Computed values

Compound; Case; Functional; Result
gaseous ZnMe(dmae); name: (2-dimethylaminoethoxo)(methyl)zinc; ωB97M-V//ωB97X-D3(BJ); energy of the optimised, rearranged cation relative to the vertically ionised molecule -1.00 eV
gaseous GaF(NH2); name: amidofluorogallium; ωB97M-V//ωB97X-D3(BJ); "change in cation energy upon geometry optimization from the neutral structure -1.30 eV; energy of the relaxed anion relative to the anion at the neutral geometry -0.43 eV"